* Pu3Ge (space group P4mm): r2SCAN meta-GGA formation energy per atom -0.59 eV atom⁻¹
* GeTe2 (space group P21/c): MACE-MPA-0 (machine-learned potential) (remark: doubtful: it includes the strain energy of another functional's geometry) formation energy per atom -0.03 eV atom⁻¹
* RhThAs (space group P-43m, cubic): DFT (PBEsol) formation energy per atom -0.47 eV atom⁻¹
* Co2SrO3 (space group Cmmm, orthorhombic): DFT-LDA (remark: doubtful: it includes the strain energy of another functional's geometry) formation energy per atom -1.67 eV atom⁻¹